Computed values

DFT-r2SCAN run on amorphous gallium zinc oxide with an atomic Ga:Zn ratio of 1:5, H atom (of a hydroxyl; nearest O at 1.015 and 1.59 Å; its O has Ga at 1.91 Å (which has 4 O), Zn at 2.02 Å (4 O), Zn at 2.21 Å (4 O)) at interstitial H (charge -1; as a hydroxyl; nearest metals Zn at 2.2 Å, Ga at 2.3 Å, Zn at 2.5 Å, Zn at 2.6 Å and Zn at 2.7 Å) (remark: such values missed their lab check, which had only other elements; a learned potential made the glass; metals trap two of the electrons, and in HSE06 such forms are almost never as stable as charge +1; includes a lasting rearrangement of the glass) finished: quadrupole coupling C_Q of ²H = 0.158 MHz, field-gradient asymmetry η = 0.14
LAK on r2SCAN geometries run on amorphous InGaZnO_x (In/Ga/Zn molar ratio 2/3/1), H atom (neighbours Ga at 1.78 Å (which has 4 O), In at 1.85 Å (5 O); nearest O at 2.54 and 2.60 Å) at an O vacancy holding two H (charge 0; as two H on metals; the missing O was bonded to 1 In and 2 Ga; nearest metals Ga at 1.8 Å, In at 2.1 Å, Ga at 2.5 Å, Zn at 3.3 Å and Ga at 3.4 Å) (remark: such values missed their lab check, which had only other elements; a learned potential made the glass) finished: quadrupole coupling C_Q of ²H = 0.064 MHz, field-gradient asymmetry η = 0.24
DFT-r2SCAN run on a-InGaZnO4 at a low density of 4.75 g/cm³, H atom (of a hydroxyl; nearest O at 0.965 and 2.66 Å; its O has Zn at 2.11 Å (which has 3 O), In at 2.16 Å (5 O), Ga at 2.28 Å (5 O)) at interstitial H (charge -1; as a hydroxyl; nearest metals Zn at 2.6 Å, In at 2.7 Å, Ga at 2.7 Å, Zn at 2.8 Å and Ga at 2.9 Å) (remark: such values missed their lab check, which had only other elements; a learned potential made the glass; metals trap two of the electrons, and in HSE06 such forms are almost never as stable as charge +1; includes a lasting rearrangement of the glass) finished: quadrupole coupling C_Q of ²H = 0.303 MHz, field-gradient asymmetry η = 0.04
HSE06 on r2SCAN geometries run on amorphous In2O3, H atom (neighbours In at 1.90 Å (which has 5 O), In at 2.03 Å (6 O); nearest O at 2.45 and 2.52 Å) at interstitial H (charge -1; as H on metal; nearest metals In at 1.9 Å, In at 2.0 Å, In at 2.8 Å, In at 2.8 Å and In at 3.3 Å) (remark: such values missed their lab check, which had only other elements; a learned potential made the glass; usually not the lowest form at this charge) finished: quadrupole coupling C_Q of ²H = 0.047 MHz, field-gradient asymmetry η = 0.30